First-principles data

Crystal; System; Method; Remark; Lower limit of log10 of the uptake rate on H-terminated SiGe over that on SiO2 (150 °C); Lower limit of log10 of the uptake rate on H-terminated SiGe over that on SiO2 (250 °C); Upper limit of log10 of the uptake rate on H-terminated SiGe over that on SiO2 (150 °C); Upper limit of log10 of the uptake rate on H-terminated SiGe over that on SiO2 (250 °C)
Si0.5Ge0.5(100)-(2×1), with one H on each dimer atom versus amorphous SiO2 with 4.1 OH per nm²; "initial uptake of HfCl4 after the inhibitor (dimethylamino)trimethylsilane (100 Pa; a full layer wherever it stays), precursor at 10 Pa"; transition-state theory on r²SCAN+rVV10 (no better than guessing on published processes); "this method missed its lab check on sticking probabilities; first steps on ideal surfaces, not a film's selectivity; one patch of a glass that a learned potential made; the limits are for a further step that takes 1 s or no time; the slab has a lower form; this approach missed its lab check on selectivity; uptake on SiO2 may be too high"; -1.9; -1.1; 0.7; 0.7